Calculated properties

At the DFT-r2SCAN level, fluorite CoSi2(110) under a thin melt-quenched Al2O3 layer (film areal density 50×10¹⁴ cm⁻², averaged over 2 structural models, A = 120 Å²) (remark: a learned potential made the layer; the bare face reconstructs in this cell) shows a mean Co-Al bond length between added atoms and substrate of 2.66 Å, a mean Co-O bond length between added atoms and substrate of 2.14 Å, a mean Si-Al bond length between added atoms and substrate of 2.64 Å and a mean Si-O bond length between added atoms and substrate of 1.73 Å.